{"compound": "Ga₃NaK", "space_group": "I4/mmm", "method": "r2SCAN", "remark": "doubtful: the cell and its end members may not have kept one structure", "excess enthalpy over a mechanical mixture of I4/mmm K₂Ga₃ and I4/mmm Na₂Ga₃ [meV/atom]": 11.54}